Q: What does r2SCAN+rVV10 give for monoclinic Sr₃Ge₂N₂ (P2₁/m, no. 11)?
A: The maximum-to-median ratio of the three principal plasma frequencies is 6.2.